Formula; Space group; System; Functional; Remark; Result
columbite-type SnO2; -; conduction electrons; r2SCAN with spin–orbit coupling; -; "thermoelectric power at 900 K and a carrier density of 1e+18 cm⁻³ -438 μV K⁻¹; thermoelectric power at 900 K and a carrier density of 1e+19 cm⁻³ -245 μV K⁻¹; thermoelectric power at 900 K and a carrier density of 1e+20 cm⁻³ -90 μV K⁻¹"
ZnGaCrO4; Imma, orthorhombic; -; r2SCAN+U and HSE06; -; highest LO frequency of the IR-active modes 708 cm⁻¹
MgIn2Te4; I-4, tetragonal; p-type transport; HSE06 with spin–orbit coupling; -; "thermoelectric power at 300 K and a carrier density of 1e+18 cm⁻³ 482 μV K⁻¹; thermoelectric power at 300 K and a carrier density of 1e+19 cm⁻³ 291 μV K⁻¹; thermoelectric power at 300 K and a carrier density of 1e+20 cm⁻³ 129 μV K⁻¹; thermoelectric power at 300 K and a carrier density of 1e+21 cm⁻³ 37 μV K⁻¹"
RhSnTe; P21/c; -; r²SCAN; -; highest LO frequency of the IR-active modes 236 cm⁻¹
C10H8AgN3O2; P2/c, monoclinic; -; r2SCAN with spin–orbit coupling; The undoped crystal's own electrons and holes change the coefficient by 10 μV/K or more up to 10¹⁹ per cm³ at 900 K, and the second set's often at heavier doping and lower temperature too. Those values hang on the gap, and on giving electrons and holes the same relaxation time. r2SCAN usually makes a gap too narrow. HSE06 gives these bands a gap of 2.16 eV; "undoped Seebeck coefficient at 600 K in the density-of-states scattering model 381 μV K⁻¹; undoped Seebeck coefficient at 900 K in the density-of-states scattering model 366 μV K⁻¹"
Hf3ZrO8; I-42m, tetragonal; -; r²SCAN; signs depend on the cell's orientation; "electronic term of the EO tensor element r41 -0.09 pm/V; electronic term of the EO tensor element r63 -0.08 pm/V"
TlAlO2; Fd-3m, cubic; conduction electrons; HSE06 with spin–orbit coupling; -; "thermoelectric power at 300 K and a carrier density of 1e+18 cm⁻³ -386 μV K⁻¹; thermoelectric power at 300 K and a carrier density of 1e+19 cm⁻³ -198 μV K⁻¹; thermoelectric power at 300 K and a carrier density of 1e+20 cm⁻³ -64 μV K⁻¹; thermoelectric power at 300 K and a carrier density of 1e+21 cm⁻³ -93 μV K⁻¹"
Na2LiBe2F7; P-421m; -; r²SCAN; signs depend on the cell's orientation; "piezoelectric stress constant (e14) 0.18 C/m²; piezoelectric stress constant (e36) -0.10 C/m²"
Sr2ZnN2; I4/mmm, tetragonal; conduction electrons; r2SCAN with spin–orbit coupling; The undoped crystal's own electrons and holes change the coefficient by 10 μV/K or more up to 10¹⁸ per cm³ at 900 K, and the second set's often at heavier doping and lower temperature too. Those values hang on the gap, and on giving electrons and holes the same relaxation time. r2SCAN usually makes a gap too narrow. HSE06 gives these bands a gap of 1.64 eV; "thermoelectric power at 600 K and a carrier density of 1e+18 cm⁻³ -615 μV K⁻¹; thermoelectric power at 600 K and a carrier density of 1e+19 cm⁻³ -422 μV K⁻¹; thermoelectric power at 600 K and a carrier density of 1e+20 cm⁻³ -260 μV K⁻¹; thermoelectric power at 600 K and a carrier density of 1e+21 cm⁻³ -151 μV K⁻¹"
Sc3VO6; R-3, rhombohedral; -; PBEsol+U; -; highest LO frequency of the IR-active modes 718 cm⁻¹
Ni4Ge3Si; P21/m, monoclinic; -; GGA-PBEsol; -; "plasma frequency 5.0 eV; Fermi-surface rms of the electron group velocity 0.67 ×10⁶ m/s; logarithmic average phonon frequency ω_log 19 meV; coupling-weighted RMS phonon energy 23 meV; λ⟨(ħω)²⟩ 110 meV²; energy below which phonons contribute 50% of the EPC constant λ 19 meV"
TlCoUS3; Cmcm, orthorhombic; -; r²SCAN; -; "lattice vibrational free energy at 50 K 28 meV atom⁻¹; lattice vibrational free energy at 100 K 22 meV atom⁻¹; lattice vibrational free energy at 200 K -2 meV atom⁻¹; lattice vibrational free energy at 298 K -37 meV atom⁻¹; lattice vibrational free energy at 600 K -187 meV atom⁻¹; lattice vibrational free energy at 1000 K -445 meV atom⁻¹"
spinel Y2ZnSe4; -; 300 K; r2SCAN+rVV10; -; "median heat-carrier MFP 74 nm; median speed of heat-carrying phonons 2.1 km/s; median phonon lifetime (heat-carrying modes) 31 ps"
Ba2HfSnO6; Fm-3m, cubic; conduction electrons; HSE06 with spin–orbit coupling; -; "maximum power factor per unit relaxation time (PF/τ) at 300 K 7.4 ×10¹⁰ W/(m K² s); maximum power factor per unit relaxation time (PF/τ) at 600 K 24 ×10¹⁰ W/(m K² s); maximum power factor per unit relaxation time (PF/τ) at 900 K 46 ×10¹⁰ W/(m K² s)"
KAu5; P6/mmm, hexagonal; -; PBEsol with spin–orbit coupling; -; "λ 0.24; relative contribution of the three lowest phonon branches to λ 30 %; superconducting T_c 0.00 K; anisotropic superconducting transition temperature 0.00 K; phonon-enhanced Sommerfeld coefficient 4.2 mJ/(K² mol of formula units); sum of the spin-up and spin-down DOS at the Fermi energy 0.24 per eV per atom"
Al(OH)2Cl·2H2O; C2/c, monoclinic; -; r2SCAN+rVV10; -; "lattice vibrational free energy at 50 K 191 meV atom⁻¹; lattice vibrational free energy at 100 K 190 meV atom⁻¹; lattice vibrational free energy at 200 K 183 meV atom⁻¹; lattice vibrational free energy at 298 K 172 meV atom⁻¹; lattice vibrational free energy at 600 K 113 meV atom⁻¹; lattice vibrational free energy at 1000 K -9 meV atom⁻¹"